Calculated properties

formula	symmetry	case	method	remark	result
cubic BaF2	Fm-3m	+3% uniaxial strain along [110], other dimensions held	GGA-PBEsol	-	CBM effective mass 0.49 m0
HgCdSe₂	P3m1	-	GGA-PBE	-	cell volume per atom 30.2 Å^3/atom
B2 MgY	Pm-3m	+0.8% uniaxial strain along [110]	r²SCAN	without LO-TO splitting	highest Γ-point phonon frequency 230 1/cm
HfSiC₂	P3m1	-	GGA-PBEsol	-	hole effective mass (harmonic mean over directions) 0.930 m0; VRH shear modulus G 62.57 GPa; Young's modulus E in the Hill approximation 167.5 GPa; elastic constant C11 288.6 GPa; elastic constant C12 103.0 GPa